DFT results

At the PBEsol0 level, Pb₃Sn₂GeP₆ (space group P31m) (remark: doubtful: it includes the strain energy of another functional's geometry) shows an energy of mixing from PbSnP2 and PbGeP2 in the P3m1 structure of -4.475 meV/atom.